Simulation summary

With r2SCAN, we obtain for a (010)-oriented M'-gadolinium orthotantalate surface (16.4 Å thin film) a magnetic moment of 1.17 μ_B/atom.